DFT results

Q: What does LDA give for the (10-10) GaSe surface [#194] (thickness t = 13.1 Å)?
A: The density of electronic states g(E) within roughly 0.2 eV on either side of the Fermi level is 0.348 states/eV per atom.